{"formula": "GaNiRuZr", "sg": "F-43m", "xc": "r2SCAN", "Zr 4d electron count per atom (filled states)": 3.0, "occupied Zr 4d band center relative to the Fermi level [eV]": -3.05, "Ni 3d electron count per atom (filled states)": 8.8, "occupied Ni 3d band center relative to the Fermi level [eV]": -2.56, "Ru 4d electron count per atom (filled states)": 7.5, "occupied Ru 4d band center relative to the Fermi level [eV]": -2.53}